| compound | symmetry | system | theory | remark | result |
|---|---|---|---|---|---|
| HfZrTiN3 | P3m1, No. 156 | -1% uniaxial strain along [0001] | PBEsol | - | average lateral strain 0.311 % |
| Cs4SnS4 | P-43m, No. 215 | - | PET-MAD-S 1.6 (machine-learned potential) | - | cell volume per atom 38 Å^3/atom |
| BiSb3Se2Te4 | Cm | -0.8% biaxial strain in the (001) plane | HSE06@PBE | doubtful: the step to a band edge, which was taken from another method's bands, may not hold here | computed energy band gap 0.0 eV |
| Fe2IrPd | P4/mmm, No. 123 | -1.6% biaxial strain in the (001) plane | PBE | - | cell volume per atom 13 Å^3/atom |
| K2As4S7 | C2/c, No. 15 | - | r2SCAN | - | ΔEf -0.5 eV/atom |
| ordered Ge0.5Si2.5N4 | Pm, No. 6 | -2% biaxial strain in the (010) plane | r2SCAN | - | length of lattice vector a 7.509 Å; b 2.960 Å; lattice constant c 7.529 Å; crystallographic density Dx 3.718 g cm⁻³; mean nearest-neighbour distance 1.715 Å; minimum distance from Si to its nearest neighbors 1.692 Å |
| Al2NP | R3m | +1.2% biaxial strain in the (0001) plane | PBEsol | - | cell volume per atom 15 Å^3/atom |
| ordered Cd0.5Zn0.5O | P-4m2, No. 115 | - | PBE | without LO-TO splitting | maximum zone-center phonon frequency (no LO-TO splitting) 492 1/cm |